Computed values

Formula & Symmetry & Case & Method & Conduction-band effective mass [m0] & lab value \\
\hline
beta-silicon nitride & - & uniaxial [0001] strain of -0.75% & GFN1-xTB (tight binding) & 1.23 & Si3N4 (amorphous): electron mass = 0.5 m_e (film, approximate value) \\
cubic PbHfO3 & Pm-3m & at 3 GPa & PBE & 0.26 & - \\
CaSrO₂ & R-3m & - & PBE & 0.56 & - \\
SnPt2S2Te3Se & - & sheet, -2.4% uniaxial strain along a shortest lattice vector & r2SCAN+rVV10 & 0.81 & - \\